First-principles data

## Si, gallium–vacancy pair, charge -1, spin 1, about C3v symmetry, nucleus: Si with 4 Si at 2.36 to 2.37 Å, 3.97 Å from the atom with the most spin, mean of 6 alike
PBEsol on HSE06 geometries results
remark: the isotropic part lacks core polarization
isotropic ²⁹Si hyperfine coupling a: -9.48 MHz
axial ²⁹Si hyperfine coupling b (A∥ = a + 2b): -1.81 MHz